First-principles data

We ran HSE06+D3 on CuCdAlTe3 (Cm) and found that its net spin moment is 0.00 μB per atom. When PtTiTe3 (R3m, rhombohedral) is calculated with r²SCAN+rVV10 (remark: the magnetic order is undecided), the net spin moment is 0.03 μB per atom. We ran r²SCAN on BC8N (Cc, monoclinic) and found that its net spin moment is 0.00 μB per atom. We ran r²SCAN+rVV10 on Ba4Zr3Ti(BO3)8 (R-3c, rhombohedral) and found that its net spin moment is 0.00 μB per atom. When CuInBr4 (P-3, trigonal) is calculated with r²SCAN+rVV10, the net spin moment is 0.00 μB per atom. When Fe3H2 (P-31c, trigonal) is calculated with r²SCAN, the net spin moment is 1.58 μB per atom. We ran r²SCAN+U on InGaV2O6 (C2/m, monoclinic) and found that its net spin moment is 0.00 μB per atom. When LiCuMn3Se4 (P-43m, cubic) is calculated with HSE, the net spin moment is 0.00 μB per atom. We ran r²SCAN on Y2Si2B (Amm2, orthorhombic) (remark: the magnetic order is undecided) and found that its net spin moment is 0.05 μB per atom. When NaBa3Y(BO3)3Cl (C222_1, orthorhombic) is calculated with r²SCAN, the net spin moment is 0.00 μB per atom. When orthorhombic LaTiO3 is calculated with r²SCAN, the net spin moment is 0.00 μB per atom. In the lab, LaTiO3 (phase not stated) shows a saturation moment per atom of 0.0014 μB (polycrystal, 4.2 K, weak ferromagnet, approximate value). We ran r²SCAN on Pb2ScOsO6 (Ima2, orthorhombic) and found that its net spin moment is 0.00 μB per atom. We ran r²SCAN+U on Lu2NiO3(O2) (C2/m, monoclinic) and found that its net spin moment is 0.00 μB per atom. We ran r²SCAN+U+rVV10 on FeZrF7 (P4_2/n, tetragonal) (remark: the magnetic order is undecided) and found that its net spin moment is 0.00 μB per atom. We ran r²SCAN on BeWN2 (Pnnm, orthorhombic) and found that its net spin moment is 0.00 μB per atom. We ran r²SCAN on LaFe4Ga8 (I4/mmm) and found that its net spin moment is 0.00 μB per atom. When Ag4P3 (P21/m) is calculated with r²SCAN+rVV10, the net spin moment is 0.00 μB per atom. We ran GGA-PBEsol on Sc2TiCoC3 (P4/mmm, tetragonal) (remark: the magnetic order is undecided) and found that its net spin moment is 0.23 μB per atom. We ran r²SCAN on LuAl3O6 (P4/nmm, tetragonal) and found that its net spin moment is 0.00 μB per atom. We ran r²SCAN on Mg3TiN3 (P63/mmc) (remark: the magnetic order is undecided) and found that its net spin moment is 0.14 μB per atom. When ScAs3Se6 (P2_1/m, monoclinic) is calculated with r²SCAN+rVV10, the net spin moment is 0.00 μB per atom. We ran r²SCAN on CoRh2 (Pnma, orthorhombic) and found that its net spin moment is 1.09 μB per atom. We ran r²SCAN on Pd3Pb2As (Cmc2_1, orthorhombic) and found that its net spin moment is 0.00 μB per atom. We ran r²SCAN on GeRuO4 (P2_1/m, monoclinic) and found that its net spin moment is 0.00 μB per atom.